Calculations on the etch reaction 1/2 Cu2O(s) + Hacnac(g) → Cu(acnac)(g) + 0.5 H2O(g) (acnac = 4-iminopent-2-en-2-olate) of bulk Cu2O [Pn-3m] with rev-vdW-DF2//r2SCAN+rVV10 (remark: only r2SCAN+rVV10 has a lab check's verdict) yield an overall energy of reaction per atom etched of 1.58 eV.
With r2SCAN+rVV10, we obtain for the reaction Ca* + 2 Hacac(g) → Ca vacancy holding 2 H + Ca(acac)2(g) at a top Ca atom (originally bonded to 5 O) on clean (100) surface of CaO (1.37 nm² supercell) (remark: this method missed its lab check on which materials etch) an overall energy of reaction per atom etched of -0.53 eV.